crystal, space group, case, functional, formation energy [eV/atom]
Li2TeCl6, "P-31m, No. 162", "ordering with P-31m symmetry, 33% of pairs unlike", vdW-DF3-opt1, -1.01
Hf4Mo, "C2/m, No. 12", -, DFT-PBEsol, 0.03
ZrMo2Si3C6, "P3m1, No. 156", -, DFT (r2SCAN), 0.01
BaRhIrSn2, I-4m2, -, DFT (r2SCAN), -0.57